Crystal; Symmetry; Method; Result
monoclinic Cu₂ZnSiSe₂S₂; C2, no. 5; DFT (r2SCAN); "C44 46.9 GPa; C55 31.9 GPa; C66 48.0 GPa; C15 -13.2 GPa; C25 0.3 GPa; C35 11.0 GPa"
orthorhombic La₂Y₃Ag₃; Immm, no. 71; DFT (r2SCAN); "C44 16.0 GPa; C55 14.8 GPa; C66 25.7 GPa"
monoclinic C₄H₁₁BBrF₄N; P2₁/m, no. 11; r2SCAN+rVV10; "C44 7.6 GPa; C55 7.4 GPa; C66 11.7 GPa; C15 -1.5 GPa; C25 0.6 GPa; C35 -0.6 GPa"
monoclinic Ce₂W₃O₁₂; C2/c, no. 15; r2SCAN+U; "C44 28.7 GPa; C55 21.9 GPa; C66 40.7 GPa; C15 -1.8 GPa; C25 -6.5 GPa; C35 8.9 GPa"
SiBr4; P21/c; r2SCAN+rVV10; "C44 5.8 GPa; C55 5.2 GPa; C66 5.5 GPa; C15 1.5 GPa; C25 -1.1 GPa; C35 0.5 GPa"
orthorhombic hafnium monosilicide (HfSi); Cmcm, no. 63; DFT (r2SCAN); "C44 84.8 GPa; C55 164 GPa; C66 92.2 GPa"
monoclinic CrZr₂S₄; C2/m, no. 12; DFT (r2SCAN); "C44 39.2 GPa; C55 40.0 GPa; C66 51.0 GPa; C15 -5.6 GPa; C25 -6.3 GPa; C35 -5.4 GPa"
tetragonal MgCrIr₄Ga₂; P4/mmm, no. 123; DFT (r2SCAN); "C11 412 GPa; C12 120 GPa; C13 161 GPa; C33 359 GPa; C44 146 GPa; C66 88.6 GPa"
orthorhombic LuOs₂Al₁₀; Cmcm, no. 63; DFT (r2SCAN); "C11 247 GPa; C12 65.8 GPa; C13 69.0 GPa; C22 290 GPa; C23 68.9 GPa; C33 248 GPa"
orthorhombic HfVP; Pnma, no. 62; DFT (r2SCAN); "C11 350 GPa; C12 162 GPa; C13 90.6 GPa; C22 298 GPa; C23 121 GPa; C33 364 GPa"
tetragonal Sc₃Mg₁₂Ag; P4/mmm, no. 123; DFT (r2SCAN); "C11 60.8 GPa; C12 38.4 GPa; C13 41.1 GPa; C33 55.3 GPa; C44 46.2 GPa; C66 38.3 GPa"
orthorhombic BaSr₂Ga₂Ge₂; Immm, no. 71; DFT (r2SCAN); "C44 31.2 GPa; C55 29.3 GPa; C66 36.9 GPa"
orthorhombic AgMnTiS₄; Imma, no. 74; DFT (r2SCAN); "C44 30.7 GPa; C55 29.1 GPa; C66 8.9 GPa"
orthorhombic ordered ScAs₀.₂₅P₀.₇₅; Cmmm, no. 65; DFT (r2SCAN); "C44 54.8 GPa; C55 91.1 GPa; C66 54.9 GPa"
tetragonal Ca₂Pt₄CuAl₃; P4̄m2, no. 115; DFT (r2SCAN); "C11 154 GPa; C12 91.6 GPa; C13 106 GPa; C33 169 GPa; C44 40.9 GPa; C66 51.4 GPa"
triclinic SrCa₃Rh; P1̄, no. 2; DFT (r2SCAN); "C45 0.2 GPa; C46 -1.2 GPa; C56 1.9 GPa"
monoclinic TlV₅S₈; Cm, no. 8; DFT (r2SCAN); "C11 115 GPa; C12 34.8 GPa; C13 39.4 GPa; C22 145 GPa; C23 40.8 GPa; C33 115 GPa"
hexagonal ScPt₂B; P6₂22, no. 180; DFT (r2SCAN); "C11 277 GPa; C12 152 GPa; C13 151 GPa; C33 253 GPa; C44 43.1 GPa"
La8Bi3Te4Se; R-3m; r2SCAN+rVV10; "C11 99.2 GPa; C12 30.7 GPa; C13 47.4 GPa; C33 80.5 GPa; C44 50.9 GPa; C14 -24.0 GPa"
orthorhombic Ta₃VRu₂; Cmmm, no. 65; DFT (r2SCAN); "C44 76.7 GPa; C55 78.8 GPa; C66 126 GPa"
Sn4SbSe7; Cm; r2SCAN+rVV10; "C11 49.0 GPa; C12 34.0 GPa; C13 21.6 GPa; C22 72.9 GPa; C23 28.2 GPa; C33 37.8 GPa"
monoclinic RbMoCl₆; Cm, no. 8; r2SCAN+U+rVV10; C46 0.6 GPa
monoclinic Sc₂RhGa₂; C2/m, no. 12; DFT (r2SCAN); C46 9.5 GPa
cubic Mg₇Sb; Fm3̄m, no. 225; DFT (r2SCAN); "C11 71.9 GPa; C12 29.2 GPa; C44 24.1 GPa"